adjacent Nb_W–C_S complex in free-standing monolayer 2H-WS2 by r²SCAN+rVV10 (remark: not checked against measurements) → formation energy when neutral (from bcc Nb, graphite, bcc W and α-S) 3.21 eV
N adatom on free-standing monolayer GaSe by rev-vdW-DF2 (remark: the same atoms are lower as another defect; not checked against measurements) → defect formation energy in the neutral charge state, with the chemical potential set by N2 gas 3.46 eV
vacancy of In beside an adatom of H in free-standing monolayer InSe by rev-vdW-DF2 (remark: a lower bound, as the guest's own compounds aren't counted; not checked against measurements) → formation energy of the neutral defect under In-rich conditions, with μ_H referenced to H2 gas 1.80 eV, formation energy of the neutral defect under Se-rich conditions, with μ_H referenced to H2 gas 0.91 eV
P_W point defect in suspended monolayer 2H-WSe2 by rev-vdW-DF2 (remark: not checked against measurements) → formation energy when neutral (from black P and bcc W) 4.03 eV
Ti_Mo in free-standing monolayer 2H-MoS2 under 2% biaxial compressive strain by rev-vdW-DF2 (remark: a lower bound, as the guest's own compounds aren't counted; not checked against measurements) → E_form (neutral, Mo-rich, hcp Ti reservoir) 0.21 eV, E_form (neutral, S-rich, hcp Ti reservoir) -2.43 eV
Ti-for-W substitution in a suspended 2H Janus WSSe monolayer by r²SCAN+rVV10 (remark: not checked against measurements) → formation energy of the neutral defect relative to bulk hcp Ti and bulk bcc W -0.73 eV
Hf on B's site in free-standing monolayer h-BN by rev-vdW-DF2 (remark: depends on the cell's size; not checked against measurements) → formation energy for q = 0, from elemental hcp Hf and α-B 4.00 eV
silicon substituting for tin in a free-standing black-phosphorus-like puckered SnS monolayer by rev-vdW-DF2 (remark: the same atoms are lower as another defect; not checked against measurements) → formation energy when neutral (from diamond-structure Si and α-Sn) 0.85 eV
adsorbed Pd atom (Pd_ad) on free-standing monolayer 1T-PtS2 by rev-vdW-DF2 (remark: not checked against measurements) → neutral-state formation energy with face-centred cubic palladium as the reference phase 1.57 eV
adsorbed Sn atom (Sn_ad) on free-standing monolayer 1T-HfS2 by rev-vdW-DF2 (remark: depends on the cell's size; a carrier spreads over the cell; not checked against measurements) → formation energy in the 0 charge state from α-Sn 0.94 eV
Sb substitutional at the S site of freestanding single-layer GaS by HSE06 (remark: a lower bound, as the guest's own compounds aren't counted; not checked against measurements) → E_f(q = 0), Ga-rich, μ_Sb = μ(solid Sb) 1.27 eV, E_f(q = 0), S-rich, μ_Sb = μ(solid Sb) 2.82 eV